[r2SCAN+rVV10//rev-vdW-DF2] surface step C2H5* + O* → CH3CH* + OH* on the (10-11) face of ruthenium (remark: not checked against measurements): reaction energy (each species adsorbed separately) = 0.05 eV
[r2SCAN+rVV10] (111) surface of silicon with one H atop every top-layer Si atom, etch step (*Si)SiH2Cl → *SiH + SiHCl(g) (SiHCl leaving), surface area of 1.15 nm² per cell (remark: this method missed its lab check on desorption): reaction energy (to the separated products) = 2.54 eV